Computed values

Compound, Method, Remark, log10 of the high-pressure-limit rate constant (cm³ molecule⁻¹ s⁻¹) at 100 °C, log10 of the high-pressure-limit rate constant (cm³ molecule⁻¹ s⁻¹) at 200 °C, log10 of the high-pressure-limit rate constant (cm³ molecule⁻¹ s⁻¹) at 300 °C, log10 of the high-pressure-limit rate constant (cm³ molecule⁻¹ s⁻¹) at 400 °C
the gas-phase ligand exchange Rh(C2H4)2Cp + AlH3 → RhH(C2H4)2 + AlH2Cp, transition-state theory with Eckart tunneling on ωB97M-V//ωB97X-D3(BJ), not checked against measurements, -19.0, -17.0, -16.4, -16.0